Simulation summary

a Ta6V7(10-11) slab (R-3m, no. 166) (4.3 Å thick film) was studied in PBEsol, where its average DOS within approximately ±0.2 eV of the Fermi level equals 1.555 states/eV per atom.
Within rVV10, an Ag2Al2SSe3(1 0 0) slab (C2, no. 5) (10.8 Å thick film) is found to have a CBM depth below vacuum of 4.71 eV.
Within r2SCAN-L, a N atom occupying a C lattice site (N_C) (next to 3 Nb and 1 Si) in ZrNb2Si2C5 (P3m1, no. 156) (1 in every 20 substituted) is found to have an average DOS within approximately ±0.4 eV of the Fermi level of 0.292 states/eV per atom.
Within r2SCAN, TiCoAl5 (P4/mmm, no. 123) is found to have an average DOS within approximately ±0.4 eV of the Fermi level of 0.381 states/eV per atom.
Within r2SCAN, CaCu12 (C2/m, no. 12) is found to have an a-axis length of 9.664 angstrom, a lattice constant b of 8.396 angstrom and a c-axis length of 4.786 angstrom.
a RbKNaSb(10-10) slab (P-3m1, no. 164) (9.7 Å thick film) was studied in HISS, where its CBM depth below vacuum equals 2.08 eV.
Within HSE06, a neutral Mg vacancy (V_Mg) in CaMgCu (P31m, no. 157) (supercell size: 27 atoms, reference: pure elements) (remark: doubtful: it includes the strain energy of another functional's geometry) is found to have an E_f of 0.94 eV.
Within r2SCAN, a neutral Zr vacancy (V_Zr) in Zr4FeGa (P4/mcc, no. 124) (cell size N_atoms = 24) is found to have an average DOS within approximately ±0.4 eV of the Fermi level of 1.077 states/eV per atom.
TiBi4 (P4/mcc) was studied in vdW-DF3-opt1 (remark: doubtful), where its average DOS within approximately ±0.2 eV of the Fermi level equals 0.735 states/eV per atom.
Within PBEsol, Rh3Ga2S2 (R-3m, no. 166) is found to have an average volume per atom of 15.6 Å³ per atom.
Mg7CoGe6O21 (P1, no. 1) (distant pair) was studied in PBEsol, where its total magnetic moment per cell equals 2 Bohr magnetons and its max. atomic spin moment ms equals 0.738 Bohr magnetons.
A neutral W vacancy (V_W) in TaNbW2S8 (P-6m2, no. 187) (supercell size: 48 atoms, reference: pure elements) was studied in optB86b-vdW (remark: doubtful: it includes the strain energy of another functional's geometry), where its E_f equals 6.16 eV.